AgInGeSe<sub>2</sub>S<sub>2</sub> in C2, Ga incorporated on the Ge sublattice / r2SCAN, against HSE06's band edges / donor CTL below the CB minimum: 1.78 eV / acceptor CTL w.r.t. VBM: 0.52 eV / depth of the deepest CTL from the closest band edge: 0.52 eV / photon energy at the acceptor emission maximum: 1.52 eV / classical carrier capture barrier ΔE<sub>b</sub>: 2.10 eV